Simulation summary

Cu2SiTe2S (space group Cm)
functional: vdW-DF-cx
remark: doubtful: it includes the strain energy of another functional's geometry
mixing energy relative to Cu₂SiS₃ and Cu₂SiTe₃ in the Imm2 structure: 56.14 meV atom⁻¹